First-principles data

Na₂MnF₄ [Fmmm, #69] by PBEsol+U => net magnetic moment μ 0.00 μ_B/atom
Ga₂SbAs [P6̄m2, #187], on the lattice of Al2SbAs by BEEF-vdW => density of states N(E) averaged over approximately EF ± 0.4 eV 0.443 states/eV per atom
Ti3Nb3Pt2 [R32] by r2SCAN => R(589 nm) 69.60 %, n at 589 nm 3.362, optical extinction coefficient at a wavelength of 589 nm 5.021, n at 193 nm 1.412, optical extinction coefficient at a wavelength of 193 nm 2.566
Ni2AgSb [P4/mmm] by PET-OMat-S (machine-learned potential) => formation energy from the elements 0.05 eV/atom
Fe2Pt7 [P-31m] by PBEsol => density of states N(E) averaged over approximately EF ± 0.2 eV 0.880 states/eV per atom, spin polarization near the Fermi level -22.61 %, highest spin magnetic moment among all atomic sites 3.089 μB
Li3NbO8 [I-42m] by r2SCAN => CBM effective mass 0.85 m0
Al₂InGa₅As₇Sb [Pm, #6] by r2SCAN => average volume per atom 24.2 Å³/atom
Cs₂SeI₆ [Fm3̄m, #225] by optB88-vdW => bulk modulus K 14 GPa
Mo2S2SeTe, sheet by PBEsol (remark: doubtful) => electron affinity χ 4.26 eV
WCo₅ [Cmmm, #65] by PBEsol (remark: doubtful) => highest spin magnetic moment among all atomic sites 0.982 μB
CaSc₂Pt₃ [P4/mmm, #123] by MACE-MPA-0 (machine-learned potential) => average volume per atom 19.1 Å³/atom
Ge2HgS2Te [P-3m1], at 4.5 GPa by r2SCAN => volume change -5.911 %